DFT results

r2SCAN meta-GGA gives Pb substituting for Ga (site 1 of 4) in Ga6P5Sb (Cm) (1 in 18) a substitutional energy of 1.7 eV.
HSE06 hybrid DFT gives Ge substituting for Ta in Ta2N (P-31m) (1 in 18) a substitutional energy of 3.4 eV.
HSE06 hybrid DFT predicts that S substituting for C in Ni3C (R-3c) (1 in 8) (remark: doubtful: it includes the strain energy of another functional's geometry) has a substitutional energy of -0.4 eV.
PET-OMat-S+D3(BJ) (machine-learned potential) predicts that aluminum substituting for indium (Al_In) (site 5 of 5) in ordered In0.625Ga0.375Se (P3m1, No. 156) (substituted fraction x = 1/15) has a substitutional energy of -0.5 eV.
r2SCAN meta-GGA predicts that vanadium substituting for titanium in C54 titanium disilicide (substituted fraction x = 1/12) has a substitutional energy of 0.3 eV.
r2SCAN meta-GGA predicts that niobium substituting for hafnium (Nb_Hf) (site 1 of 3) in Hf5RuZn4 (P4/mmm, No. 123) (substituted fraction x = 1/20) (remark: doubtful) has a substitutional energy of 0.5 eV.
GGA-PBEsol predicts that lithium substituting for tantalum (Li_Ta) in trirutile O6Ta2V (substituted fraction x = 1/8) (remark: not the ground state) has a substitutional energy of 0.3 eV.
PET-MAD-S 1.6 (machine-learned potential) gives cadmium substituting for silver (Cd_Ag) in Ag2SSe2Sn (Cm, No. 8) (substituted fraction x = 1/12) a substitutional energy of -0.9 eV.
r2SCAN meta-GGA gives copper substituting for zinc (Cu_Zn) (site 1 of 2) in ordered Cd0.2Zn0.8O (I-4m2, No. 119) (substituted fraction x = 1/20) a substitutional energy of 2.5 eV.
AM05 predicts that gold substituting for copper (Au_Cu) in CuH2Ti2 (I4/mmm, No. 139) (substituted fraction x = 1/5) (remark: doubtful: it includes the strain energy of another functional's geometry) has a substitutional energy of -0.6 eV.
mBEEF gives gold substituting for titanium (Au_Ti) in NiAs-type titanium monosulfide (substituted fraction x = 1/18) (remark: doubtful: it includes the strain energy of another functional's geometry) a substitutional energy of 3.9 eV.
vdW-DF2 predicts that manganese substituting for tantalum (Mn_Ta) (site 2 of 2) in TaZn3 (P63/mmc, No. 194) (substituted fraction x = 1/12) (remark: doubtful: it includes the strain energy of another functional's geometry) has a substitutional energy of 0.3 eV.
HSE06 hybrid DFT predicts that zinc substituting for silver (Zn_Ag) (site 3 of 4) in Ag4Au5In6 (Cm, No. 8) (substituted fraction x = 1/12) has a substitutional energy of -0.6 eV.
HSE06 hybrid DFT predicts that tellurium substituting for magnesium (Te_Mg) in magnesium orthosilicate (Fd-3m, No. 227) (substituted fraction x = 1/8) has a substitutional energy of 8.3 eV.
revTPSS predicts that P substituting for S (site 1 of 2) in GaAlS3 (R32) (1 in 24) (remark: doubtful: it includes the strain energy of another functional's geometry) has a substitutional energy of 2.2 eV.
r2SCAN+rVV10 gives zinc substituting for aluminum (Zn_Al) (next to 5 Al, 8 Cu and 1 Zr) in Al5Cu7Zr (Cm, No. 8) (substituted fraction x = 1/10) a substitutional energy of 0.5 eV.